[Slack's formula on r²SCAN's elastic constants] CaZn₂N₂ (P3̄m1, trigonal): κ_lat at 300 K from Slack's equation = 34.5 W m⁻¹ K⁻¹
[DFT-r2SCAN] Ti₄CN₃ (R3̄m, rhombohedral): shear modulus G = 206 GPa, elastic modulus (E) = 499 GPa
[DFT-r2SCAN] C15 ZrW₂, (311)-oriented surface: specific surface energy = 3.1 J/m^2
[DFT-r2SCAN] rock-salt MnTe (Fm-3m): volumetric mass density = 6.13 g/cm3, energy relative to the most stable decomposition products = 92 meV atom⁻¹, energy of cohesion = 3.26 eV atom⁻¹ [measured: MnTe (P63/mmc): cohesive energy = 585 kJ/mol (heats of formation); MnTe (hexagonal, P63/mmc): density = 6 g/cm³ (298 K)]
[r²SCAN+rVV10] SrAgTeF (P4/nmm, tetragonal): magnetic moment per atom = 0.0 μ_B/atom
[DFT-r2SCAN] orthorhombic NiGe (Pnma), (011) surface, no spin: specific surface energy = 1.3 J/m^2
[DFT-r2SCAN] defect chalcopyrite mercury gallium telluride: magnetic moment per atom = 0.0 μ_B/atom
[r²SCAN+U] Cu11V6O26 (P-1): bulk modulus K = 79 GPa